DFT results

[hybrid DFT (HSE06)] TiSnS2Te2 (space group Imm2): near-Fermi-level density of states (DOS, window half-width ≈ 0.4 eV) = 0.151 states/eV per atom
[hybrid DFT (HSE06)] Zr2Y2N3 (space group P-1): near-Fermi-level density of states (DOS, window half-width ≈ 0.4 eV) = 0.298 states/eV per atom
[HISS] Y2IrGa3 (space group P63/mmc), Si substituting for Ga, 1 in 18: near-Fermi-level density of states (DOS, window half-width ≈ 0.4 eV) = 0.364 states/eV per atom
[SOGGA] PtTaTe5 (space group Cmcm), neutral H at an interstitial site (H_i), 42-atom cell: near-Fermi-level density of states (DOS, window half-width ≈ 0.4 eV) = 0.274 states/eV per atom
[r²SCAN+SOC] AgMg2BaSi (space group I4mm), neutral Si on the Ag site (SiAg), 25-atom cell: near-Fermi-level density of states (DOS, window half-width ≈ 0.4 eV) = 0.358 states/eV per atom
[DFT (r2SCAN)] InY2LaO (space group P4/mmm): near-Fermi-level density of states (DOS, window half-width ≈ 0.4 eV) = 0.659 states/eV per atom
[DFT (r2SCAN)] PtCoSe4, Ga substituting for Co (GaCo) in a sheet, 1 in 6: near-Fermi-level density of states (DOS, window half-width ≈ 0.4 eV) = 0.746 states/eV per atom
[DFT-PBEsol] TiOsRuSi (space group F-43m), Ga substituting for Si, 1 in 8: near-Fermi-level density of states (DOS, window half-width ≈ 0.4 eV) = 0.224 states/eV per atom